1. PdSbTe4 [P2/m, no. 10]: r²SCAN+rVV10 magnitude of the Sb quadrupole coupling constant 69.7 MHz, highest-frequency Sb NQR line 19.0 MHz